Calculated properties

Formula, Space group, System, Method, Remark, Result
Ta₄CrW₃N₄, I4mm, "(001) biaxial strain, ε = -1.5%", HISS, -, "density of states within about 0.4 eV of the Fermi level 0.207 states/eV per atom; mean in-plane stress, positive in tension -12.26 GPa"
TaCo, P4/nmm, -, GGA-PBEsol, doubtful: it relaxed to a cell whose proportions differ from the given one's by over 8%, volume 13.9 Å³/atom
CdI2-type hafnium(IV) telluride, -, "under biaxial strain of -3.6% in the (0001) plane, other dimensions fixed", r2SCAN+D3(BJ), -, "density of states within about 0.2 eV of the Fermi level 0.257 states/eV per atom; mean Fermi velocity 5.271 10⁵ m/s; energy relative to the unstrained cell 26.65 meV/atom; mean in-plane stress, positive in tension -3.962 GPa"
Ti₂NbSnS₈, P2/m, -, TPSS, -, calculated band gap 0.00 eV
ZrNiGe, Pnma, "ε_[100] = +3%, uniaxial", r²SCAN, -, calculated band gap 0.00 eV
HfTa₂SiC₄, P3m1, -, PET-OMAD-S (machine-learned potential), -, volume 13.5 Å³/atom
HfSc3Ru6Ni2, R3m, -, r²SCAN, -, formation energy -0.43 eV/atom
In₃S₄, C2/m, -, r²SCAN, -, density of states within about 0.2 eV of the Fermi level 0.160 states/eV per atom